r²SCAN gives Rh at the Σ13 (431)[-111] STGB in bcc Mo (one solute per 1.01 nm² of boundary area) (remark: this method missed its lab check) a segregation energy at the most stable site, relative to a substitutional site in bulk Mo (negative = favorable segregation) of -1.03 eV.